Calculated properties

β-Si3N4(0001) with 6.0 NH2 and 6.0 NH per nm², C atom (in C5H4F3O2, which has no bond to the surface; bonded to 3 F and C) of reacted trifluoroacetylacetone (enol) (split into C5H4F3O2 (with no bond to the surface) and H (on N)), coverage 0.67 per nm² by r2SCAN on r2SCAN+rVV10 geometries (remark: other products may be lower) => ground-state Bader charge of C 1.78 e
fluorinated wurtzite ZnO(0001), with 5.6 bridging F per nm², C atom (in C2H3O2; bonded to 2 O and C) of reacted acetic acid (split into C2H3O2 (on Zn) and H (on F)), coverage 0.92 per nm² by r2SCAN on r2SCAN+rVV10 geometries (remark: the slab has an unscreened polarization field; other products may be lower) => ground-state Bader charge of C 1.63 e
clean Mo(110), C atom (bonded to 3 H and N; C-N 1.45 Å) of intact adsorbed Mo(NMe2)4, surface concentration Γ = 0.89 nm⁻² by r2SCAN on r2SCAN+rVV10 geometries (remark: partly dissociated, with a bond stretched by over 18%) => ground-state Bader charge of C 0.35 e
α-cristobalite SiO₂(101) slab carrying 4.9 OCH₃ per nm² of surface, surface C atom (bonded to 3 H, and to Cl of the adsorbate; 0.4 Å above the adsorbate-free surface's top heavy atom) beside reacted SiCl4 (split into Cl3Si (on O) and CH3Cl (with CH3 from the slab, with no bond to the surface)), surface concentration Γ = 0.61 nm⁻² by r2SCAN on r2SCAN+rVV10 geometries (remark: other products may be lower) => ground-state Bader charge of C 0.09 e, net Bader charge of the core-ionized carbon atom, core-hole charge included -0.87 e
amorphous SiO₂ capacitor with Mo(110) electrodes and 1.8 excess O atoms per nm², added C atom (bonded to 1 Si at 1.84 Å and 3 Mo at 2.09 to 2.20 Å; 1.4 Å outside the electrode's outer plane) at C on O's site (1.4 Å outside the electrode's outer plane) in a stack by r2SCAN (remark: one small model of the interface; the stack has a lower, rebuilt form) => ground-state Bader charge of C -1.84 e
clean diamond C(100)(2×1), symmetric-dimer reconstruction, C atom (in C8H23HfN4; bonded to 3 H and N; one of 7 alike) of reacted Hf(NMe2)4 (split into C8H23HfN4 (on C) and H (on C)), surface concentration Γ = 0.99 nm⁻² by r2SCAN on r2SCAN+rVV10 geometries (remark: other products may be lower) => ground-state Bader charge of C 0.47 e, net Bader charge of the core-ionized carbon atom, core-hole charge included -0.76 e, adsorbate Bader electron gain in the core-hole state (overstates charge transfer) 0.25, range (max − min) of C 1s shifts over like atoms in the initial-state approximation 0.61 eV
InGaZnO₄ (amorphous, 6.9 surface OH per nm²), C atom (in C2H5Ga; bonded to 2 H, C and Ga) of the adsorbed product of the step O-H* + O-GaEt2* → (O)2GaEt* + C2H6 (earlier: GaEt3 binds at O-H and loses Et as C2H6), surface concentration Γ = 0.86 nm⁻² by r2SCAN on r2SCAN+rVV10 geometries (remark: one small patch, and a learned potential made the glass; the surface is metastable, as it has a lower form; the product may have lower forms) => ground-state Bader charge of C -0.35 e, net Bader charge of the core-ionized carbon atom, core-hole charge included -1.18 e, adsorbate Bader electron gain in the core-hole state (overstates charge transfer) 0.24
clean Ru(0001), C atom (bonded to H, 2 C and Hf, and to Ru of the surface) of intact adsorbed HfCp2Cl2, surface concentration Γ = 0.99 nm⁻² by r2SCAN on r2SCAN+rVV10 geometries (remark: partly dissociated, with a bond stretched by over 18%) => ground-state Bader charge of C -0.19 e, net Bader charge of the core-ionized carbon atom, core-hole charge included -1.08 e, adsorbate Bader electron gain in the core-hole state (overstates charge transfer) 0.93
(111) surface of TiN with a full NH overlayer where the next nitrogen layer would lie, C atom (bonded to 3 H and Al; one of 2 alike) of intact adsorbed AlMe2Cl, surface concentration Γ = 1.08 nm⁻² by r2SCAN on r2SCAN+rVV10 geometries (remark: an idealized termination; a bond of the surface opens; the hole is probably overscreened in this small cell) => net Bader charge of the core-ionized carbon atom, core-hole charge included -1.33 e, adsorbate Bader electron gain in the core-hole state (overstates charge transfer) 0.23
bare Ge(100) slab with p(2×2) dimer buckling, C atom (bonded to H, N and C; C-N 1.34 Å, C-C 1.41 Å) of intact adsorbed pyrrole, surface concentration Γ = 0.78 nm⁻² by r2SCAN on r2SCAN+rVV10 geometries (remark: less sure, as electrons probably drifted into a level that the hole pulls down) => net Bader charge of the core-ionized carbon atom, core-hole charge included -0.75 e, adsorbate Bader electron gain in the core-hole state (overstates charge transfer) 0.39
bare r-TiO₂(110) (rutile phase), C atom (in C5H7O2; bonded to H and 2 C) of reacted acetylacetone (enol) (split into C5H7O2 (on Ti) and H (on O)), surface concentration Γ = 0.87 nm⁻² by r2SCAN on r2SCAN+rVV10 geometries (remark: other products may be lower) => ground-state Bader charge of C -0.01 e, net Bader charge of the core-ionized carbon atom, core-hole charge included -1.26 e, adsorbate Bader electron gain in the core-hole state (overstates charge transfer) 0.24
4H-SiC in P6₃mc, No. 186, Mg-C pair (Mg_Si–Cᵢ), 4H structure, charge state -2, at the silicon site coordinated by 4 C at 1.88 to 1.89 Å and the carbon site coordinated by 4 Si at 1.88 to 1.90 Å by r2SCAN => Bader atomic charge at a single C site (distance to defect centre: 2.7 Å) -2.73 e, Bader atomic charge at a single Si site (distance to defect centre: 2.9 Å) 2.74 e, Bader atomic charge at a single C site (distance to defect centre: 3.1 Å) -2.74 e, Bader atomic charge at a single Si site (distance to defect centre: 3.6 Å) 2.71 e, Bader atomic charge at a single C site (distance to defect centre: 3.6 Å) -2.71 e, Bader atomic charge at a single Si site (distance to defect centre: 3.7 Å) 2.75 e